Simulation summary

ZnCa2N2 [#139], missing zinc atom by r2SCAN with HSE06 band edges → number of singly occupied orbitals in the +3 charge state 1, number of singly occupied orbitals in the +2 charge state 2, number of singly occupied orbitals in the +1 charge state 1, number of singly occupied orbitals in the 0 charge state 0.00, number of singly occupied orbitals in the -2 charge state 0.00
Ni2InSbO6 [R3] by r2SCAN+U → enthalpy of formation -1.58 eV/atom
monoclinic TbO2H (001), outermost layer O, subsurface H, from the bulk band edges by DFT-HSE06 (remark: 4f levels left out) → conduction band minimum below the vacuum level -0.04 eV
HgCuAgSiSe4 [#82], phosphorus on the silicon site, at the chemical potential limit most favorable to the defect by r2SCAN with HSE06 band edges → formation energy for E_F in the middle of the band gap 0.96 eV
Sr2MgReO6 [C2/m], (001) surface, ending in Mg over O and, on the other side, ending in O over Sr by DFT-r2SCAN → surface energy γ̄ (mean of top and bottom surfaces) 1.38 J/m2, average tensile surface stress (τ_11 + τ_22)/2 -0.2 N/m
PbAsF7 (101) [#2], outermost layer F, subsurface a half-occupied layer of F, a half-occupied layer of F, AsF, F and F by r2SCAN+rVV10 → surface formation energy 0.36 J/m2
WSb2O6 [#2], niobium on the tungsten site, 2i position, fractional coordinates 0.27, 0.77, -0.0 by DD-RSH-CAM (remark: further charges may be stable) → (0/-) level relative to the valence band maximum 0.69 eV, (0/-) level's depth below the conduction band minimum 2.29 eV
rock-salt SrTe (110) [#225], outermost layer SrTe, subsurface SrTe by r2SCAN+rVV10 → outward relaxation of surface Sr atoms relative to the slab center -0.20 angstrom, outward relaxation of surface Te atoms relative to the slab center 0.06 angstrom
MnAl2O4 spinel [Fd-3m] by r2SCAN+U → magnetic moment 0.00 Bohr magnetons per atom
BaY2O4 [Pnma], Ba migration by the vacancy mechanism, charge: 2, path: the easiest by HSE06 on a learned potential's paths → migration barrier 0.72 eV
CdCu2GeTe3S [#8], electron trapped by its own lattice distortion by r2SCAN+rVV10 (remark: no self-trapped carrier was found) → trapping energy 0.00 eV
HfScN2 (10-11) [#166], outermost layer a half-occupied layer of Sc, subsurface N by DFT-r2SCAN → azimuthally averaged tensile surface stress 0.9 N/m
RbZn4B3O9 [#13], nitrogen on the oxygen site, Wyckoff site 4g, x = 0.27, y = 0.3, z = 0.04 by DFT-HSE06 → (+/0) level relative to the valence band maximum 0.25 eV, (+/0) level's depth below the conduction band minimum 4.52 eV, (0/-) level relative to the valence band maximum 2.20 eV, (0/-) level's depth below the conduction band minimum 2.56 eV
RuNbP (100) [#62], outermost layer Nb, subsurface Ru by DFT-r2SCAN → surface formation energy 2.86 J/m2
TmRbO2 [#166], rubidium-on-thulium antisite, at the chemical potential limit most favorable to the defect by r2SCAN with HSE06 band edges (remark: further charges may be stable) → formation energy at the VBM for charge state -1 4.23 eV, formation energy at the VBM for charge state -2 5.97 eV
CaAuGa6 [P4/mmm], (100) surface, ending in CaAuGa2 over 4 Ga by DFT-r2SCAN → work function φ 3.99 eV
CoTaGe (001) [#62], outermost layer Co, subsurface Ge by DFT-r2SCAN → surface formation energy 2.61 J/m2
γ-Mg2GeO4, one germanium and one magnesium atom with their lattice sites swapped, charge: 0 by DFT-r2SCAN → total energy change on exchanging the positions of two nearby atoms 2.57 eV
TiMg3BaN4 [#8], lithium on the magnesium site, 2a position with (x, y, z) = (0.18, 0, 0.56) by DFT-HSE06 → (0/-) level relative to the valence band maximum 0.73 eV, (0/-) level's depth below the conduction band minimum 2.60 eV
GaSb, zinc on the gallium site adjacent to zinc on the gallium site by DFT-HSE06 (remark: shallow levels aren't counted) → q (only stable state) -2 e
AlLiK2P2 [#72], aluminum-on-lithium antisite, at the chemical potential limit most favorable to the defect by r2SCAN with HSE06 band edges → formation energy for E_F in the middle of the band gap 0.88 eV
Ga2CuAsTe2 [#119], arsenic-on-tellurium antisite by r2SCAN+rVV10 with HSE06 band edges → (0/-) level relative to the valence band maximum 0.03 eV, (0/-) level's depth below the conduction band minimum 0.91 eV
GaN, beryllium on the gallium site adjacent to lithium on the gallium site by DFT-HSE06 → (2-/3-) level relative to the valence band maximum 2.05 eV, (2-/3-) level's depth below the conduction band minimum 1.14 eV
beta-Si3N4, phosphorus on the silicon site adjacent to phosphorus on the silicon site by DFT-HSE06 (remark: P_Si–P_Si(-6) may not be converged; some electrons of P_Si–P_Si(-6) may be the host's own; shallow levels aren't counted) → lowest charge at which the defect is stable -6 e